## aqueous cleavage of the Si-O bond of Si(OH)F2-OH by HF2⁻ with NH4⁺, with 3 extra water molecules treated explicitly, 1 mol L⁻¹ preassembled etchant, via an associative pathway
PBE0-D3(BJ)/SMD//B3LYP-D4 results
remark: this method missed its lab check
free energy of the pre-reaction complex with respect to the isolated reactants at 25 °C: 3.8 kJ mol⁻¹
first transition-state free energy with respect to infinitely separated reactants (silicon–fluorine bond formation and hydrogen transfer, 25 °C): 31.7 kJ mol⁻¹
Gibbs energy change from the separated reactants to the first intermediate (adduct) at 25 °C: -7.4 kJ mol⁻¹
Gibbs free energy of the second intermediate (adduct) relative to the separated reactants at 25 °C: 6.9 kJ mol⁻¹
G_rel of the 3rd TS (Si-O bond-breaking step, T = 25 °C, zero at isolated reactants): 29.6 kJ mol⁻¹
ΔG(separated reactants → product complex) at 25 °C: -17.2 kJ mol⁻¹

## Si(100)-(2×1):H with one H bonded to each Si of every dimer, band of the rock of CH3 bonded to C (mixed with the C-C stretch of CH3 bonded to C; rock of CH3 bonded to N; the lower in wavenumber of 2 such; 3 modes per cell) at the reacting site after the step Si-H* + Hf(NEtMe)4 → Si-Hf(NEtMe)3* + HNEtMe, cell area 1.2 nm²
rev-vdW-DF2 results
remark: not checked against measurements; the product may have lower forms
out-of-plane IR intensity per cell: 1.9 km/mol